Simulation summary

fluorite-type chromium dioxide (Fm-3m) was studied in rSCAN, where its largest spin moment on one atom equals 2.142 μB.

Within DFT-r2SCAN, TiNiGe (P-6m2) (with the lattice vectors of TiIrGe) (remark: doubtful) is found to have a largest spin moment on one atom of 0.133 μB.

Within DFT-r2SCAN, Sc4IrAu (P4/mmm) (remark: doubtful: a missing or small moment may come from starting with too little spin, or none) is found to have a largest spin moment on one atom of 0.000 μB.

CuO2F6 (P-1) (under 1 GPa) was studied in PBEsol+SOC, where its largest spin moment on one atom equals 0.366 μB and its largest orbital moment on one atom, in size equals 0.005 μB.